Calculated properties

Calculations on a random alloy of Zn$_{0.5}$Mg$_{0.5}$SiAs$_2$ (I$\bar{4}$2d) with r²SCAN yield an average volume per atom of 22 Å^3/atom. Calculations on O$_\text{P}$ in CuPt-ordered InGaP$_2$ (R3m) (crystallographic site 3a located at 0, 0, 0.62) with r2SCAN with HSE06 band edges yield a ZPL position for hole capture by a center of charge 0 of 1.17 eV, a relaxation energy for hole capture in charge state 0 of 0.26 eV, an average vibrational quantum for hole capture by a center of charge 0 of 29 meV, a lower limit of the Huang-Rhys parameter for hole capture at q = 0 of 9.2, a classical energy barrier for hole capture by multiphonon emission at charge 0 of 0.78 eV and a PL peak position for radiative hole capture by the 0 charge state of 0.90 eV. Calculations on the (100) face of Mn$_2$SiO$_4$ (manganese(II) orthosilicate) (Pnma) (Mn-terminated, with 2 O beneath, from the bulk band edges) with r2SCAN+U yield an electron affinity (EA) of 2.0 eV. Calculations on the (001) face of Ba$_2$InIrO$_6$ (C2/m) (terminated by half a layer of In, with O beneath, from the bulk band edges) with HSE yield an electron affinity (EA) of 4.2 eV.